Ge3Si5 (space group Amm2), -2% biaxial strain in the (100) plane; GFN1-xTB (tight binding) (remark: without LO-TO splitting); highest phonon wavenumber at q = 0 (without LO–TO splitting) 466 cm-1
Y2ScInN4 (space group P2/m); PET-OMAD-S+D3(BJ) (machine-learned potential) (remark: without LO-TO splitting); highest phonon wavenumber at q = 0 (without LO–TO splitting) 594 cm-1
In₃GaN₃As (space group P3m1), under biaxial strain of +2% in the (112̄0) plane, other dimensions fixed; SevenNet-0 (machine-learned potential) (remark: doubtful: it relaxed to a cell whose proportions differ from the given one's by over 8%; without LO-TO splitting); highest phonon wavenumber at q = 0 (without LO–TO splitting) 472 cm-1
WMoS₂Te₂ (space group P6̄m2), at 4 GPa; LDA (remark: without LO-TO splitting); highest phonon wavenumber at q = 0 (without LO–TO splitting) 414 cm-1